Computed values

crystal	symmetry	case	functional	remark	result
GeS	-	nanosheet, cell parameters taken from GeSe	PBE0@PBE	-	calculated band gap 3.1 eV
Al4As3Sb	Pmm2, No. 25	-	GFN1-xTB (tight binding)	-	lowest optical phonon at the zone centre (negative if imaginary) -26.13 cm⁻¹
GeO4Si	Pmn2_1, No. 31	+1.5% shear, axes [001] and [100]	DFT (PBEsol)	-	hole mass (harmonic mean over directions) 1.252 m_e; energy relative to the unstrained cell 1.067 meV/atom; shear stress 2.668 GPa
Sr2HfTiO6 (strontium hafnium titanium oxide)	P4/mmm, No. 123	uniaxial strain ε = -3% along [100]	DFT (PBEsol)	doubtful	hole mass (harmonic mean over directions) 1.207 m_e
Cr-Al-Bi compound Cr2AlBi	P2_1, No. 4	-	DFT-LDA	-	shortest distance from Bi to its first shell of neighbours 2.581 Å; longest distance from Bi to its first shell of neighbours 3.209 Å
inverse Heusler AlCoMn2	-	-	MACE-MPA-0 (machine-learned potential)	without LO-TO splitting	highest zone-center phonon 277 cm-1
B2GaN2P	P3m1, No. 156	cell parameters taken from AlB2N2P	r2SCAN meta-GGA	-	electron effective mass 0.42 m_e
HfZrGe2O8	I-4	+3% biaxial strain in the (001) plane, other dimensions held	LAK	-	calculated band gap 4.3 eV